Computed values

Within DFT (r2SCAN), a self-trapped hole in Ga7AlO12 [P-1] is found to have a trapping energy of 0.63 eV, a level above valence band of 1.80 eV and a distortion energy of 1.17 eV.
A self-trapped electron polaron in triclinic C16H17N3O4 [P-1] was studied in r2SCAN+rVV10, where its trapping energy equals 0.18 eV, its level below conduction band equals 0.50 eV and its distortion energy equals 0.32 eV.
Within DFT (r2SCAN), a self-trapped electron polaron in post-aragonite BaCO3 is found to have a trapping energy of 1.50 eV, a level below conduction band of 3.90 eV, a distortion energy of 2.40 eV and a hopping barrier of 0.78 eV.
A self-trapped electron polaron in orthorhombic CaMgGe [Pnma] was studied in DFT (r2SCAN) (remark: no self-trapped carrier was found), where its trapping energy equals 0.00 eV.
A self-trapped hole in Ti2Ru3As2 [R3m] was studied in DFT (r2SCAN) (remark: no self-trapped carrier was found), where its trapping energy equals 0.00 eV.
A hole trapped by its own lattice distortion in monoclinic Na4MgTeO6 [C2] was studied in DFT (r2SCAN), where its trapping energy equals 1.04 eV, its level above valence band equals 2.62 eV and its distortion energy equals 1.58 eV.
Within DFT (r2SCAN), a hole trapped by its own lattice distortion in tetragonal Ca2Ge7O16 [P-4b2] is found to have a trapping energy of 0.89 eV, a level above valence band of 2.21 eV, a distortion energy of 1.32 eV and a hopping barrier of 0.29 eV.
A self-trapped electron in Na2Li(NH2)3 [P42/m] was studied in DFT (r2SCAN) (remark: no self-trapped carrier was found), where its trapping energy equals 0.00 eV.
Within DFT (r2SCAN), a self-trapped electron polaron in hexagonal MgNH [P6/m] (remark: no self-trapped carrier was found) is found to have a trapping energy of 0.00 eV.
Within r2SCAN+rVV10, a self-trapped electron polaron in monoclinic Cu3Ga3Te4Se2 [C2] (remark: no self-trapped carrier was found) is found to have a trapping energy of 0.00 eV.
Within DFT (r2SCAN), a hole trapped by its own lattice distortion in triclinic BiCuW2O8 [P-1] (remark: no self-trapped carrier was found) is found to have a trapping energy of 0.00 eV.
Within r2SCAN+rVV10, a hole trapped by its own lattice distortion in AlSb (remark: no self-trapped carrier was found) is found to have a trapping energy of 0.00 eV.
A self-trapped electron polaron in rhombohedral BaSrO2 [R-3m] was studied in DFT (r2SCAN) (remark: no self-trapped carrier was found), where its trapping energy equals 0.00 eV.
Within r2SCAN+rVV10, a hole trapped by its own lattice distortion in β-SnS [Cmcm] (remark: By its imaginary polar vibration the perfect crystal would distort at 0 K, and these numbers are for the undistorted form; no self-trapped carrier was found) is found to have a trapping energy of 0.00 eV.
A self-trapped electron polaron in orthorhombic CsOH·2H2O [Pca2_1] was studied in DFT (r2SCAN) (remark: no self-trapped carrier was found), where its trapping energy equals 0.00 eV.
A self-trapped electron in Ge4SeS3 [P-1] was studied in r2SCAN+rVV10 (remark: no self-trapped carrier was found), where its trapping energy equals 0.00 eV.
Within DFT (r2SCAN), a self-trapped electron polaron in tetragonal CuAlGeS4 [I-4] is found to have a trapping energy of 0.16 eV, a level below conduction band of 0.77 eV, a distortion energy of 0.61 eV and a hopping barrier of 0.16 eV.
Within DFT (r2SCAN), a self-trapped electron polaron in monoclinic AgZnGaS3 [Cm] (remark: no self-trapped carrier was found) is found to have a trapping energy of 0.00 eV.
Within DFT (r2SCAN), a self-trapped hole in In7GeIrO8 [F-43m] is found to have a trapping energy of 0.26 eV, a level above valence band of 0.83 eV and a distortion energy of 0.57 eV.
A hole trapped by its own lattice distortion in tetragonal Sr2ZnN2 [I4/mmm] was studied in DFT (r2SCAN) (remark: no self-trapped carrier was found), where its trapping energy equals 0.00 eV.
A hole trapped by its own lattice distortion in tetragonal CuMg2GaS4 [I-42m] was studied in DFT (r2SCAN), where its trapping energy equals 0.10 eV, its level above valence band equals 0.31 eV and its distortion energy equals 0.21 eV.
Within DFT (r2SCAN), a hole trapped by its own lattice distortion in orthorhombic Ca2AgBiS4 [Fmm2] is found to have a trapping energy of 0.04 eV, a level above valence band of 0.36 eV and a distortion energy of 0.32 eV.
Within DFT (r2SCAN), a self-trapped electron polaron in tetragonal CuMg2GaSe4 [I-42m] (remark: no self-trapped carrier was found) is found to have a trapping energy of 0.00 eV.
Within DFT (r2SCAN), a hole trapped by its own lattice distortion in orthorhombic Sn7GeO16 [Immm] is found to have a trapping energy of 0.26 eV, a level above valence band of 1.24 eV, a distortion energy of 0.98 eV and a hopping barrier of 0.26 eV.
A self-trapped electron in AgZnPS4 [Pna21] was studied in DFT (r2SCAN), where its trapping energy equals 0.32 eV, its level below conduction band equals 1.32 eV and its distortion energy equals 1.00 eV.
Within r2SCAN+rVV10, a hole trapped by its own lattice distortion in beta-InSe (remark: no self-trapped carrier was found) is found to have a trapping energy of 0.00 eV.
A hole trapped by its own lattice distortion in monoclinic AgInTeSe [Cc] was studied in r2SCAN+rVV10 (remark: no self-trapped carrier was found), where its trapping energy equals 0.00 eV.
Within r2SCAN+rVV10, a self-trapped electron polaron in MoO3-II is found to have a trapping energy of 0.07 eV, a level below conduction band of 0.72 eV and a distortion energy of 0.65 eV.
Within DFT (r2SCAN), a self-trapped electron polaron in quartz-type GaAsO4 (remark: no self-trapped carrier was found) is found to have a trapping energy of 0.00 eV.
A self-trapped electron polaron in tetragonal AuCl [I4_1/amd] was studied in r2SCAN+rVV10 (remark: no self-trapped carrier was found), where its trapping energy equals 0.00 eV.
A hole trapped by its own lattice distortion in cubic Ga7AlSb8 [F-43m] was studied in r2SCAN+rVV10 (remark: no self-trapped carrier was found), where its trapping energy equals 0.00 eV.
A hole trapped by its own lattice distortion in monoclinic PbTi3O7 [P2_1/m] was studied in DFT (r2SCAN), where its trapping energy equals 0.41 eV, its level above valence band equals 1.20 eV, its distortion energy equals 0.79 eV and its hopping barrier equals 0.10 eV.